Computed values

| Compound | System | Method | Remark | Result |
|---|---|---|---|---|
| α-cristobalite SiO2(101) slab with single (Q3) silanols at a coverage of 4.9 nm⁻² | Si atom (bonded to 2 F, and to O of the surface) of intact adsorbed SiF2, at a coverage of 0.61/nm² | r2SCAN on r2SCAN+rVV10 geometries | at best metastable, as a reacted form is lower | ground-state partial charge on Si from Bader analysis 1.73 e; QTAIM charge of Si in the presence of the core hole, including the hole's charge 2.17 e; Bader electrons gained by the adsorbate upon core-hole creation (overestimates the charge transfer) 0.24 |
| Si(100)-(2×1):H with H–Si–Si–H dimers | surface Si atom (bonded to 3 Si; 2.7 Å below the adsorbate-free surface's top heavy atom; one of 2 alike) beside intact adsorbed CH2, at a coverage of 0.85/nm² | r2SCAN on r2SCAN+rVV10 geometries | at best metastable, as a reacted form is lower; a bond of the surface opens | ground-state partial charge on Si from Bader analysis -0.18 e; ground-state local spin moment of Si 0.18 μB |